Calculated properties

Compound  Symmetry  Method  Formation energy [eV/atom]
Al$_{5}$PdRhCa  #44  r²SCAN  -0.7
Cu4Au2Zn  I4/mmm  r²SCAN  0.0
NpLiNaO$_{4}$  #74  r2SCAN+U  -2.6
C$_{13}$H$_{16}$AuCl$_{3}$N$_{2}$  #2  r2SCAN+rVV10  -0.1
Ga$_{3}$MnSc$_{3}$Si$_{2}$  #189  r²SCAN  -0.6
ErRhB4  Pbam  r²SCAN  -0.7
In$_{6}$La$_{11}$Si$_{4}$  #139  r²SCAN  -0.7
BeRb$_{4}$Br$_{6}$  #8  r2SCAN+rVV10  -1.7
Ru$_{10}$Nb$_{3}$Hf$_{3}$B$_{4}$  #38  r²SCAN  -0.7
Pd$_{8}$Mn$_{2}$S  #123  r²SCAN  -0.4
ScBaLiS$_{3}$  #63  r²SCAN  -2.2
Mg6AuGa2  P-62m  r²SCAN  -0.3
InZn$_{5}$Sr$_{12}$  #71  r²SCAN  -0.2
Ga$_{2}$Ba$_{6}$Sb  #71  r²SCAN  -0.5
Mg$_{2}$Cd$_{2}$O$_{5}$H$_{2}$  #164  r2SCAN+rVV10  -1.9
SrCs$_{2}$GeBr$_{6}$  #225  r2SCAN+rVV10  -1.7
PuNiKS$_{3}$  #63  r²SCAN  -1.5
Ni3InAs  Pbcm  r²SCAN  -0.2
Ru$_{2}$ThGeSi  #107  r²SCAN  -0.9
V$_{6}$Ca$_{10}$O$_{25}$  #174  r²SCAN  -3.1
MgCrPt6  P4/mmm  r²SCAN  -0.5
VPb$_{3}$Cl$_{8}$  #21  r2SCAN+U+rVV10  -1.3
CsTl2SrCl5  Immm  r2SCAN+rVV10  -2.0
ordered Sn$_{0.75}$Ge$_{0.25}$  #115  r²SCAN  0.0